Simulation summary

* Ti2RhGa (P4/mmm): r2SCAN titanium 3d occupation number per atom 2.9, EF-referenced center of mass of the occupied Ti 3d partial DOS -1.91 eV, rhodium 4d occupation number per atom 8.3, EF-referenced center of mass of the occupied Rh 4d partial DOS -3.04 eV, gallium 4s occupation number per atom 1.2, EF-referenced center of mass of the occupied Ga 4s partial DOS -7.23 eV
* N6Sc8Zr (R-3, No. 148): r2SCAN scandium 3d occupation number per atom 1.6, EF-referenced center of mass of the occupied Sc 3d partial DOS -2.73 eV, zirconium 4d occupation number per atom 2.5, EF-referenced center of mass of the occupied Zr 4d partial DOS -3.62 eV, nitrogen 2p occupation number per atom 4.2, EF-referenced center of mass of the occupied N 2p partial DOS -4.43 eV
* hemimorphite (Zn4Si2O7(OH)2·H2O): r2SCAN oxygen 2p occupation number per atom 5.3, occupied O 2p band centre relative to the VBM -2.88 eV
* Cu5SnY12 (Immm, No. 71): r2SCAN yttrium 4d occupation number per atom 2.1, EF-referenced center of mass of the occupied Y 4d partial DOS -1.44 eV, copper 3d occupation number per atom 9.7, EF-referenced center of mass of the occupied Cu 3d partial DOS -3.43 eV, tin 5s occupation number per atom 1.4, EF-referenced center of mass of the occupied Sn 5s partial DOS -7.65 eV
* La2Ag2In3 (Cmcm): r2SCAN indium 5s occupation number per atom 1.2, EF-referenced center of mass of the occupied In 5s partial DOS -5.57 eV, indium 5p occupation number per atom 2.3, EF-referenced center of mass of the occupied In 5p partial DOS -1.80 eV
* HfCuAs2 (P4/nmm): r2SCAN arsenic 4p occupation number per atom 3.7, EF-referenced center of mass of the occupied As 4p partial DOS -4.74 eV
* B2CsNbO6 (Pmn21, No. 31): r2SCAN oxygen 2p occupation number per atom 4.9, occupied O 2p band centre relative to the VBM -2.54 eV
* Ag2BaHg2O4 (P4/nbm, No. 125): r2SCAN oxygen 2p occupation number per atom 5.1, occupied O 2p band centre relative to the VBM -2.50 eV
* Br3GaTl (P21/c, No. 14): r²SCAN+rVV10 thallium 6s occupation number per atom 2.0, occupied Tl 6s band centre relative to the VBM -3.67 eV, thallium 6p occupation number per atom 0.8, gallium 4s occupation number per atom 1.1, occupied Ga 4s band centre relative to the VBM -6.22 eV, gallium 4p occupation number per atom 1.7
* La4InTe2Se (P2/m): r²SCAN+rVV10 selenium 4p occupation number per atom 4.5, EF-referenced center of mass of the occupied Se 4p partial DOS -4.17 eV
* CuPtSi2Y (P4/nmm, No. 129): r2SCAN yttrium 4d occupation number per atom 2.2, EF-referenced center of mass of the occupied Y 4d partial DOS -2.87 eV, platinum 5d occupation number per atom 8.9, EF-referenced center of mass of the occupied Pt 5d partial DOS -4.89 eV, copper 3d occupation number per atom 9.7, EF-referenced center of mass of the occupied Cu 3d partial DOS -3.72 eV
* CaMoO6RaSr (F-43m, No. 216): r2SCAN molybdenum 4d occupation number per atom 3.3, occupied Mo 4d band centre relative to the VBM -3.95 eV, oxygen 2p occupation number per atom 5.1, occupied O 2p band centre relative to the VBM -1.78 eV
* V2NiPt6 (Fmmm): r2SCAN vanadium 3d occupation number per atom 3.8, EF-referenced center of mass of the occupied V 3d partial DOS -2.63 eV, nickel 3d occupation number per atom 8.8, EF-referenced center of mass of the occupied Ni 3d partial DOS -1.97 eV, platinum 5d occupation number per atom 8.9, EF-referenced center of mass of the occupied Pt 5d partial DOS -3.86 eV
* HgO4Tl8 (C2/m, No. 12): r²SCAN+rVV10 thallium 6s occupation number per atom 1.6, EF-referenced center of mass of the occupied Tl 6s partial DOS -4.77 eV, thallium 6p occupation number per atom 1.0, EF-referenced center of mass of the occupied Tl 6p partial DOS -3.56 eV, mercury 5d occupation number per atom 9.9, EF-referenced center of mass of the occupied Hg 5d partial DOS -6.57 eV
* CaNi2O4 (Cmcm, No. 63): r²SCAN+U nickel 3d occupation number per atom 8.1, EF-referenced center of mass of the occupied Ni 3d partial DOS -3.68 eV, oxygen 2p occupation number per atom 5.1, EF-referenced center of mass of the occupied O 2p partial DOS -3.10 eV
* Cs3Rb2UO6 (C2/m): r2SCAN uranium 5f occupation number per atom 2.5, EF-referenced center of mass of the occupied U 5f partial DOS -1.55 eV, oxygen 2p occupation number per atom 4.8, EF-referenced center of mass of the occupied O 2p partial DOS -1.51 eV
* PPtRb (P-6m2, No. 187): r²SCAN+rVV10 rubidium 4p occupation number per atom 6.0, EF-referenced center of mass of the occupied Rb 4p partial DOS -11.96 eV, platinum 5d occupation number per atom 9.0, EF-referenced center of mass of the occupied Pt 5d partial DOS -3.66 eV, phosphorus 3p occupation number per atom 3.8, EF-referenced center of mass of the occupied P 3p partial DOS -3.67 eV
* C32H32ClN4O4Ru2 (I-4, No. 82): r²SCAN+rVV10 carbon 2p occupation number per atom 2.8, occupied C 2p band centre relative to the VBM -5.47 eV, oxygen 2p occupation number per atom 4.7, occupied O 2p band centre relative to the VBM -4.96 eV, chlorine 3p occupation number per atom 5.6, occupied Cl 3p band centre relative to the VBM -2.81 eV
* Al2CGe2Sc2 (I4/mmm, No. 139): r2SCAN scandium 3d occupation number per atom 1.8, EF-referenced center of mass of the occupied Sc 3d partial DOS -2.60 eV, aluminum 3p occupation number per atom 1.8, germanium 4s occupation number per atom 1.4, EF-referenced center of mass of the occupied Ge 4s partial DOS -8.61 eV, germanium 4p occupation number per atom 3.3
* ScSiZn11 (C2/m, No. 12): r2SCAN scandium 3d occupation number per atom 2.4, EF-referenced center of mass of the occupied Sc 3d partial DOS -1.86 eV, zinc 3d occupation number per atom 10, EF-referenced center of mass of the occupied Zn 3d partial DOS -8.14 eV, silicon 3p occupation number per atom 4.0, EF-referenced center of mass of the occupied Si 3p partial DOS -4.75 eV
* CoPt6Ga (P4/mmm): r2SCAN cobalt 3d occupation number per atom 7.5, EF-referenced center of mass of the occupied Co 3d partial DOS -3.10 eV, platinum 5d occupation number per atom 8.9, EF-referenced center of mass of the occupied Pt 5d partial DOS -3.56 eV, gallium 4s occupation number per atom 1.3, EF-referenced center of mass of the occupied Ga 4s partial DOS -7.05 eV
* CdF8GeNa2 (Cmmm, No. 65): r2SCAN cadmium 4d occupation number per atom 9.9, occupied Cd 4d band centre relative to the VBM -5.15 eV, germanium 4s occupation number per atom 0.5, occupied Ge 4s band centre relative to the VBM -7.52 eV, germanium 4p occupation number per atom 0.7, occupied Ge 4p band centre relative to the VBM -4.71 eV
* Au5Ca (F-43m, No. 216): r2SCAN gold 5d occupation number per atom 9.8, EF-referenced center of mass of the occupied Au 5d partial DOS -4.61 eV
* Au8Ge3La3 (C2/m, No. 12): r2SCAN lanthanum 5d occupation number per atom 2.2, EF-referenced center of mass of the occupied La 5d partial DOS -3.05 eV, lanthanum 4f occupation number per atom 0.2, EF-referenced center of mass of the occupied La 4f partial DOS -2.38 eV, gold 5d occupation number per atom 9.6, EF-referenced center of mass of the occupied Au 5d partial DOS -4.81 eV
* LiCmTiO4 (P4/nmm, No. 129): r2SCAN per-atom curium 6d orbital population (occupied states) 1.2, ε_6d − E_VBM (Cm, occupied states) -3.20 eV, per-atom curium 5f orbital population (occupied states) 7.1, ε_5f − E_VBM (Cm, occupied states) -1.10 eV, titanium 3d occupation number per atom 2.0, occupied Ti 3d band centre relative to the VBM -4.33 eV
* Cl8Hg2KSc (P-1, No. 2): r²SCAN+rVV10 potassium 3p occupation number per atom 6.0, occupied K 3p band centre relative to the VBM -11.20 eV, mercury 5d occupation number per atom 9.9, occupied Hg 5d band centre relative to the VBM -5.41 eV, scandium 3d occupation number per atom 1.5, chlorine 3p occupation number per atom 5.5
* C3Ge2N3Zr8 (P-3m1, No. 164): r2SCAN zirconium 4d occupation number per atom 2.7, EF-referenced center of mass of the occupied Zr 4d partial DOS -3.43 eV, germanium 4s occupation number per atom 1.5, EF-referenced center of mass of the occupied Ge 4s partial DOS -8.80 eV, germanium 4p occupation number per atom 2.8, EF-referenced center of mass of the occupied Ge 4p partial DOS -2.93 eV
* La3IrSb (Pnma): r²SCAN+rVV10 lanthanum 5d occupation number per atom 2.2, EF-referenced center of mass of the occupied La 5d partial DOS -2.26 eV, lanthanum 4f occupation number per atom 0.2, EF-referenced center of mass of the occupied La 4f partial DOS -2.16 eV, iridium 5d occupation number per atom 7.9, EF-referenced center of mass of the occupied Ir 5d partial DOS -2.91 eV
* AlO6Ru2 (P321, No. 150): r2SCAN aluminum 3p occupation number per atom 0.6, EF-referenced center of mass of the occupied Al 3p partial DOS -5.78 eV, ruthenium 4d occupation number per atom 5.8, EF-referenced center of mass of the occupied Ru 4d partial DOS -4.02 eV, oxygen 2p occupation number per atom 4.9, EF-referenced center of mass of the occupied O 2p partial DOS -4.46 eV
* Hf3Ni2Zn3 (P-62m, No. 189): r2SCAN hafnium 5d occupation number per atom 3.4, EF-referenced center of mass of the occupied Hf 5d partial DOS -2.46 eV, nickel 3d occupation number per atom 8.8, EF-referenced center of mass of the occupied Ni 3d partial DOS -2.65 eV, zinc 3d occupation number per atom 9.9, EF-referenced center of mass of the occupied Zn 3d partial DOS -7.33 eV
* ZrTiSe (P4/nmm): r2SCAN zirconium 4d occupation number per atom 3.1, EF-referenced center of mass of the occupied Zr 4d partial DOS -2.72 eV, titanium 3d occupation number per atom 2.9, EF-referenced center of mass of the occupied Ti 3d partial DOS -1.29 eV, selenium 4p occupation number per atom 4.6, EF-referenced center of mass of the occupied Se 4p partial DOS -4.97 eV
* C8H16N4S2 (P-1, No. 2): r²SCAN+rVV10 carbon 2p occupation number per atom 2.8, occupied C 2p band centre relative to the VBM -5.80 eV, hydrogen 1s occupation number per atom 0.7, occupied H 1s band centre relative to the VBM -6.38 eV, nitrogen 2p occupation number per atom 3.7, occupied N 2p band centre relative to the VBM -5.73 eV